First-principles data

RPBE//rev-vdW-DF2 gives the reaction CoH(PF3)2* → Co(PF3)2* + H* on Co/Si-terminated CoSi2(110) (remark: this method puts whole depositions too far uphill) a reaction energy with each species adsorbed separately of 0.10 eV.

rev-vdW-DF2 predicts that the reaction Al(hfac)I* → AlI* + hfac* on Al/Cu-terminated θ-CuAl2(101) (hfac: hexafluoroacetylacetonate) (remark: this method puts whole depositions too far uphill; the surface itself rearranges) has a reaction energy with each species adsorbed separately of 0.78 eV.

optB88-vdW//rev-vdW-DF2 gives the reaction AlHCl2* → AlCl2* + H* on Al-terminated NiAl(100) (remark: this method puts whole depositions too far uphill) a reaction energy with each species adsorbed separately of 0.03 eV.

r2SCAN+rVV10 gives the ligand transfer F* + TiBr4 → Br* + TiFBr3, which hands Br to a top Zn atom (originally bonded to 4 F and 1 O) on fluorinated wurtzite ZnO (10-10) surface with an F coverage of 11.9 nm⁻² (in-plane supercell area: 1.34 nm2) (remark: not checked against measurements; the surface is metastable, as it has a lower form) an energy of reaction between the separated reactants and the separated products of -0.89 eV, a final-state energy before desorption, relative to the separated reactants of -1.70 eV and a ΔE_des of the gaseous product of 0.81 eV.

rev-vdW-DF2 gives CH3OH* dissociation into CH3* and OH* on Cl-precovered Rh(211) (5.6 Cl/nm²) (periodic surface cell of 1.07 square nanometres) (remark: not checked against measurements) a reaction energy with each species adsorbed separately of 0.23 eV.

optB88-vdW//rev-vdW-DF2 gives CH3C(C)CH(a) → CH3CCH(a) + C(a), RuAl(110), Al/Ru termination (remark: not checked against measurements) a reaction energy with each species adsorbed separately of -0.58 eV.

RPBE//r2SCAN+rVV10 gives the etch step *RuF3 + *F → RuF4(g) (the Ru is an adatom, and takes F from the terrace) on F-covered Ru(10-10) (1.1 F atoms per nm² on the terrace) (in-plane supercell area: 0.92 nm2) (remark: not checked against measurements; its electronic state is in doubt; r2SCAN+rVV10's magnetism here may be an artefact; the initial surface has a lower form; the open-shell product is less sure) an energy of reaction with the products at infinite separation of 3.58 eV.

RPBE//r2SCAN+rVV10 predicts that the ligand transfer F* + HCOOH → HCOO* + HF, which hands HCOO to a top Hf atom (originally bonded to 6 F) on HfF4 surface with (100) orientation (in-plane supercell area: 1.52 nm2) (remark: not checked against measurements; the product has a lower form) has an energy of reaction between the separated reactants and the separated products of 0.71 eV and a ΔE_des of the gaseous product of 0.42 eV.

optB88-vdW//rev-vdW-DF2 gives adsorbed CH3CH2CHC → adsorbed CH3CHCHC + adsorbed H on η2-CuAl(001) with Al/Cu termination, lattice axes labelled so that b < c < a (remark: not checked against measurements) a reaction energy with each species adsorbed separately of 0.13 eV.

RPBE//rev-vdW-DF2 predicts that the reaction NiCl2(a) + H(a) → NiCl(a) + HCl(a) on Ni/Si-terminated (010) NiSi (axis setting b < a < c) (remark: this method puts whole depositions too far uphill) has a reaction energy with each species adsorbed separately of 0.93 eV.

RPBE//rev-vdW-DF2 gives decomposition of adsorbed CHCCHCC to adsorbed CHCCHC and adsorbed atomic carbon on the Ir(100) surface (remark: not checked against measurements) a reaction energy with each species adsorbed separately of -0.61 eV.

r2SCAN+rVV10//rev-vdW-DF2 predicts that the reaction Al(acac)(CH3)2* → Al(acac)(CH3)* + CH3* on Al-terminated Ni2Al3(10-11) (acac: acetylacetonate) (remark: this method puts whole depositions too far uphill) has a reaction energy with each species adsorbed separately of -0.25 eV.

r2SCAN+rVV10//rev-vdW-DF2 predicts that the reaction Al(CH3CH(CH2)CH3)Cl2* → Al(CH3CH(CH2)CH3)Cl* + Cl* on Al-terminated D023-ZrAl3(110) (remark: this method puts whole depositions too far uphill) has a reaction energy with each species adsorbed separately of 0.01 eV.

r2SCAN+rVV10 predicts that the reaction O-GaMe2* + MeNH2 → O-GaMe(NHMe)* + CH4 (co-reactant's ligand exchange; following O-H* + GaMe3 → O-GaMe2* + CH4; the grafted Ga is bonded to one O and one OH of the surface) on (101) surface of α-cristobalite SiO2 with 4.9 Q³ silanols per nm² (computational cell spanning 1.63 nm^2) (remark: not checked against measurements) has a net energy change from isolated reactants to isolated products of -0.31 eV, an energy of reaction ΔE_r at the most favourable site studied (reactants and products both separated) of -0.81 eV, a reaction energy ΔE from non-interacting reactants to adsorbed products, desorption not included of -0.40 eV and a volatile by-product desorption energy of 0.10 eV.

PBE0-D3(BJ) on r2SCAN+rVV10 geometries predicts that the reaction Si-CH3 + CH3OH → Si-OCH3 + CH4 of one molecule with one Si-CH3 bond in OSG network (SiCOH) of composition Si30C10O55H30 with a third as many CH3 groups as silicon atoms (single typical bond, r = 1.83 Å, target Si (O 1.61, O 1.63, O 1.65, C 1.83 Å), departing C (3 H, 1 Si, at 110°, 111°, 112° to the bond)) (remark: the same calculation in r2SCAN+rVV10 missed its lab check on reaction energies; the glass is a bond-switching model) has an energy change on reaction (starting from the free gas and the empty glass, by-product lost to the gas phase, negative if energetically favoured) of -1.13 eV.

r2SCAN+rVV10//rev-vdW-DF2 gives H loss from CH2CHCHC* to give CHCHCHC* and H* on the Si-terminated (210) facet of HfSi (axis convention b < c < a) (remark: not checked against measurements) a reaction energy with each species adsorbed separately of -0.05 eV.

r2SCAN+rVV10//rev-vdW-DF2 predicts that the reaction Zn(C2H5)* + PtF6* → Zn(C2H5)F* + PtF5* on Pt(111) (remark: this method puts whole depositions too far uphill) has a reaction energy with each species adsorbed separately of -0.70 eV.

rev-vdW-DF2 gives SiF2N(CH3)2* dissociation to N(CH3)2* + SiF2* on Mo5Si3(110)-Si (remark: not checked against measurements) a reaction energy with each species adsorbed separately of -0.24 eV.

r2SCAN+rVV10 predicts that the reaction GaCH3* → Ga* + CH3* (decomposition of an adsorbed fragment; the group's CH3 moves to a surface Ge atom that is three or more bonds from its site) bridging neighbouring atoms of two dimers in one row (Ge and Ge) on clean Ge(001)-(2×1) apart from the reaction site (2.56 nm² simulation cell) (remark: not checked against measurements) has a ΔE_rxn of -0.30 eV and an E_rxn to the product, at the best site located of -0.77 eV.

optB88-vdW//rev-vdW-DF2 predicts that CH2CCHCCH2* dissociation into CH2CCCCH2* + H* on ScSi(010) (Sc/Si termination, c < a < b setting) (remark: not checked against measurements) has a reaction energy with each species adsorbed separately of -0.02 eV.

optB88-vdW//rev-vdW-DF2 predicts that CNH* → CN* + H* on Si/Ti-terminated Ti5Si3(0001) (remark: not checked against measurements; the program warned about an electronic state; an adsorbed atom has sunk below the surface) has a reaction energy with each species adsorbed separately of -1.01 eV.

r2SCAN+rVV10 gives the reaction O-H* + O-Ga(OH)2* → (O)2Ga(OH)* + H2O (condensation; following O-H* + GaMe3 → O-GaMe2* + CH4 and then O-GaMe2* + H2O → O-GaMe(OH)* + CH4 and then O-GaMe(OH)* + H2O → O-Ga(OH)2* + CH4; the grafted Ga is bonded to one O and one OH of the surface) on m-HfO2(-111) surface with mixed hydroxylation, 2.3 bridging and 2.3 terminal OH per nm² (1.31 nm² simulation cell) (remark: not checked against measurements) an overall reaction energy, products separated of 2.13 eV, an energy change of reaction up to the adsorbed products of 0.99 eV and an energy of desorption of the gaseous product of 1.14 eV.

RPBE//r2SCAN+rVV10 predicts that the ligand transfer F* + SiHCl3 → Cl* + SiHFCl2, which hands Cl to a top La atom (originally bonded to 9 F) on LaF3 surface with (0001) orientation (in-plane supercell area: 1.33 nm2) (remark: not checked against measurements; other bonds change too) has a reaction energy from the most strongly bound state found to the separated products of -0.19 eV.

r2SCAN+rVV10//rev-vdW-DF2 predicts that the reaction AlH(CH3)2* → Al(CH3)2* + H* on Al/Sc-terminated Al3Sc(111) precovered with 4.3 N(CH3)2 per nm² (1.16 nm² cell) (remark: this method puts whole depositions too far uphill) has a reaction energy with each species adsorbed separately of -0.26 eV.

RPBE//r2SCAN+rVV10 predicts that the etch step F2(g) → 2 F (each on 1 Si), with the surface's N-Si and N-Si and N-Si parted (F2 breaking its F-F bond) on adsorbate-free β-Si3N4(10-10) (lateral cell size: 1.32 nm²) (remark: not checked against measurements) has an energy of reaction (infinitely separated reactants to product) of -10.67 eV.

optB88-vdW//rev-vdW-DF2 gives the reaction TaI* → Ta* + I* on Al-terminated Al3Ta(110) precovered with 17.2 Al per nm² (periodic surface cell of 1.4 square nanometres) (remark: this method puts whole depositions too far uphill; the surface itself rearranges; an adsorbed state may be short-lived) a reaction energy with each species adsorbed separately of 0.73 eV.

r2SCAN+rVV10 predicts that the etch step (*Si)2(*SiH)SnH + H(g) → (*Si)(*SiH)SnH2 + *Si• (H• breaking the Sn-Si back bond, from the Sn side; Sn in place of the reacting Si atom) on Si(100)-(2×1), with one H on each dimer atom (1.18 nm² cell) (remark: not checked against measurements) has an energy of reaction (infinitely separated reactants to product) of -0.83 eV.

RPBE//rev-vdW-DF2 predicts that the reaction HCHO* → CH2* + O* on Mo(110) precovered with 2.9 (CH3)3CN per nm² (1.75 nm² cell) (remark: not checked against measurements) has a reaction energy with each species adsorbed separately of -1.64 eV.

HSE06-D3(BJ)//r2SCAN+rVV10 gives the etch step (*Ge)(*Si)(*SiCl)GeCl + H(g) → (*Ge)(*Si)GeHCl + *SiCl• (H• breaking the Ge-Si dimer bond, from the Ge side) on Cl/Si0.5Ge0.5(100)-(2×1) at a coverage of one Cl on each dimer atom (at a site with one Ge that starts bonded to Cl at 2.16, Si at 2.41, Si at 2.47 and Ge at 2.44 Å, whose 2.47 Å bond breaks, 1.22 nm² cell) (remark: not checked against measurements; one random arrangement of the alloy) an energy of reaction (infinitely separated reactants to product) of -1.18 eV.

RPBE//rev-vdW-DF2 predicts that the reaction SiH2I2* → SiH2I* + I* on Si-terminated PtSi(011) (axes b < a < c) precovered with 4.4 PF3 per nm² (periodic surface cell of 1.58 square nanometres) (remark: not checked against measurements; the layer rearranges into a lower form than its reference; an adsorbed state may be short-lived; the surface itself rearranges; the layer rearranges into a higher form than its reference, and a lower one may exist; the layer has a lower arrangement that the search missed; the search may have missed a lower arrangement of the layer) has a reaction energy with each species adsorbed separately of 0.36 eV.

RPBE//rev-vdW-DF2 predicts that CNH* scission to CN* + H* on Si-terminated IrSi (011) (axis convention b < a < c) precovered by 15.3 Si nm⁻² (periodic surface cell of 1.57 square nanometres) (remark: not checked against measurements; the surface itself rearranges; an adsorbed state may be short-lived; the layer is metastable) has a reaction energy with each species adsorbed separately of -0.79 eV.

rev-vdW-DF2 predicts that the reaction iPr-amd* + HCOOH* → HiPr-amd* + HCOO* on Co(0001) (HiPr-amd: N,N'-diisopropylacetamidine, iPr-amd: N,N'-diisopropylacetamidinate) (remark: not checked against measurements) has a reaction energy with each species adsorbed separately of -0.49 eV.